Simulation summary

Ta2VC3 in Immm, (010) surface, 4.4 Å film by DFT (PBEsol) => density of states within about 0.2 eV of the Fermi energy 0.421 states/eV per atom
rhombohedral GdYSb2 in No. 166 by DFT (PBE) (remark: doubtful) => density of states within about 0.2 eV of the Fermi energy 0.157 states/eV per atom, spin polarization near the Fermi level 1.77 %
hcp Rh(0001) in No. 194, 6.5 Å thin film by DFT (PBEsol) => density of states within about 0.2 eV of the Fermi energy 2.076 states/eV per atom
delta′-NbN(11-20) in No. 194, 7.5 Å thin film by DFT (PBE) => density of states within about 0.2 eV of the Fermi energy 0.524 states/eV per atom
Th2Al, (101)-oriented film, ≈11-Å-thick layer by optB86b-vdW => density of states within about 0.2 eV of the Fermi energy 1.269 states/eV per atom
tetragonal rutile VO2(100), 9.1 Å thin film by r2SCAN+rVV10 => density of states within about 0.2 eV of the Fermi energy 0.323 states/eV per atom, spin polarization near the Fermi level 100 %
rhombohedral Ta2Nb2C3(11-20) in No. 160, 7.8 Å thin film by DFT (PBEsol) => density of states within about 0.2 eV of the Fermi energy 0.644 states/eV per atom
Ni2Cu5 in C2/m by WC => density of states within about 0.2 eV of the Fermi energy 0.533 states/eV per atom
Pd2Ni3, (100)-oriented film, film thickness ~7 Å, {211}-oriented with respect to the parent cubic axes by DFT (PBEsol) => density of states within about 0.2 eV of the Fermi energy 1.696 states/eV per atom, spin polarization near the Fermi level -80.52 %, maximum site-projected spin moment 0.882 μ_B
cubic Ti2C(001), 6.5 Å thin film by DFT (PBE) => density of states within about 0.2 eV of the Fermi energy 0.786 states/eV per atom
Mo in Im-3m, (001) surface, 6.3 Å film by optB88-vdW => density of states within about 0.2 eV of the Fermi energy 1.256 states/eV per atom
tetragonal Ni2B(100) in No. 140, 9.8 Å thin film by DFT (PBEsol) => density of states within about 0.2 eV of the Fermi energy 0.719 states/eV per atom
bcc Fe in No. 229 by RPBE => density of states within about 0.2 eV of the Fermi energy 0.950 states/eV per atom, ⟨vF⟩ 3.868 10⁵ m/s, spin polarization near the Fermi level 41.50 %, maximum site-projected spin moment 2.247 μ_B [measured: ordered moment 2.2 μB (for Fe, polarized neutron diffraction)]
D0a Cu3Al(100), 4.2 Å thin film by DFT (PBE) => density of states within about 0.2 eV of the Fermi energy 0.411 states/eV per atom
trigonal WMoN2(11-20) in No. 156, 7.4 Å thin film by DFT (PBE) => density of states within about 0.2 eV of the Fermi energy 0.476 states/eV per atom
tetragonal HfTiN2(110) in No. 123, 4.4 Å thin film by DFT (PBE) => density of states within about 0.2 eV of the Fermi energy 0.539 states/eV per atom
4H-Ag in No. 194 by r2SCAN+D3(BJ) => density of states within about 0.2 eV of the Fermi energy 0.267 states/eV per atom, ⟨vF⟩ 14.27 10⁵ m/s
PdAu2 in I4/mmm, (001) surface, 17.8 Å film by r2SCAN meta-GGA => density of states within about 0.2 eV of the Fermi energy 0.397 states/eV per atom
TaNbN2 in P-6m2, (11-20) surface, 4.4 Å film by DFT (PBE) => density of states within about 0.2 eV of the Fermi energy 0.717 states/eV per atom
AlB2-type MgB2(11-20) in No. 191, 9.1 Å thin film by DFT-LDA => density of states within about 0.2 eV of the Fermi energy 0.267 states/eV per atom
RhGe, (001)-oriented film, t ≈ 10 Å, outermost Ge atoms replaced with Si by WC => density of states within about 0.2 eV of the Fermi energy 0.537 states/eV per atom
tetragonal BaCuRuAs2 in No. 119 by DFT (PBE) => density of states within about 0.2 eV of the Fermi energy 0.738 states/eV per atom, G_Hill 23.35 GPa, VRH Young's modulus 62.67 GPa, C11 118.6 GPa, C12 37.18 GPa, C13 51.81 GPa
monoclinic Ni3In2Bi2 in No. 12 by DFT (PBEsol) => density of states within about 0.2 eV of the Fermi energy 0.504 states/eV per atom
tetragonal Ti2CoAl3(110) in No. 99, 8.2 Å thin film by r2SCAN meta-GGA => density of states within about 0.2 eV of the Fermi energy 0.832 states/eV per atom
B2 BeCo(110), 7.3 Å thin film by DFT (PBEsol) => density of states within about 0.2 eV of the Fermi energy 1.020 states/eV per atom, spin polarization near the Fermi level -49.15 %, maximum site-projected spin moment 0.841 μ_B
TaMn2 in P63/mmc, (10-10) surface, 12.3 Å film by r2SCAN meta-GGA (remark: doubtful) => density of states within about 0.2 eV of the Fermi energy 1.322 states/eV per atom
cubic NbC by DFT (PBE) => density of states within about 0.2 eV of the Fermi energy 0.370 states/eV per atom, ⟨vF⟩ 8.035 10⁵ m/s
MnO, (110) film, about 9 Å thick, with Co for the outermost Mn by DFT (PBEsol) => density of states within about 0.2 eV of the Fermi energy 0.692 states/eV per atom, spin polarization near the Fermi level 9.16 %, maximum site-projected spin moment 4.215 μ_B
monoclinic HfZrSe2Te2 in No. 10, free-standing 2D crystal, 1 monolayer by LDA (VWN) => density of states within about 0.2 eV of the Fermi energy 0.201 states/eV per atom
rocksalt LuBi(001), 9.3 Å thin film by DFT-LDA (remark: doubtful) => density of states within about 0.2 eV of the Fermi energy 0.127 states/eV per atom
PtS2 in Pa-3, (110) surface, 10.3 Å film by r2SCAN meta-GGA => density of states within about 0.2 eV of the Fermi energy 0.520 states/eV per atom
rhombohedral YCl in No. 166, free-standing 2D crystal, 1 monolayer by rev-vdW-DF2 => density of states within about 0.2 eV of the Fermi energy 1.623 states/eV per atom